Simulation summary

compound  symmetry  system  theory  result
AuCl  I41/amd  I substituting for Cl, 25% I  DFT-PBEsol  calculated largest energy gap near the Fermi level 1.552 eV; calculated E_LUMO − E_HOMO 1.552 eV
vanadium telluride VTe4  Cccm, no. 66  neutral v_V defect, 30-atom cell, V-rich  SevenNet-0 (machine-learned potential)  formation enthalpy 1.10 eV